Calculated properties

[PBEsol on r2SCAN+rVV10 geometries] a free-standing (111) film of 6 cation layers cut from polar orthorhombic (Pca21) ZrO2, polar axis c, with 1 × (OH⁻ added on the positive face and H⁺ added on the negative face), doped with 2 Al for Zr and 1 O vacancy per 46 Å² cell, dopants in the outermost cation layer at the polarization's negative face (remark: not checked against measurements; includes a lasting rearrangement of the host; sensitive to the arrangement of H): dopant-induced shift in the vacuum-level step ΔE_vac (P+ surface minus P− surface) = -0.86 eV
[r2SCAN on r2SCAN+rVV10 geometries] free-standing (001) slab of polar orthorhombic (Pca21) ZrO2 with 6 cation layers, polar axis c, 1×2 cell, with 2 × (OH⁻ added on the positive face and H⁺ added on the negative face), doped with 2 Sm for Zr and 1 O vacancy per 53 Å² cell, dopants in the middle layers (remark: not checked against measurements; the doped film is only metastable; includes a rearrangement of a face; sensitive to the arrangement of H; its sign can depend on which middle layer the dopants took): dopant-induced shift in the vacuum-level step ΔE_vac (P+ surface minus P− surface) = -1.41 eV
[r2SCAN on r2SCAN+rVV10 geometries] freestanding (001)-oriented monoclinic Hf0.5Zr0.5O2 (P21/c) thin film with a thickness of 6 cation layers, Hf and Zr in alternate planes, 2×1 cell, bare, doped with 1 Ti for Hf per 53 Å² cell, dopants in the middle layers (remark: not checked against measurements; its sign can depend on which middle layer the dopants took): Δ(ΔE_vac) on doping (higher minus lower vacuum-level face of the undoped film) = 0.07 eV
[LDA on r2SCAN+rVV10 geometries] freestanding (-111)-oriented monoclinic Hf0.5Zr0.5O2 (P21/c) thin film with a thickness of 6 cation layers, Hf and Zr in alternate planes, with 2 H2O taken up on each face, doped with 2 Gd for Hf and 1 O vacancy per 44 Å² cell, dopants in the outermost cation layer at the face with the higher vacuum level before doping (remark: not checked against measurements; sensitive to the arrangement of H): Δ(ΔE_vac) on doping (higher minus lower vacuum-level face of the undoped film) = -1.47 eV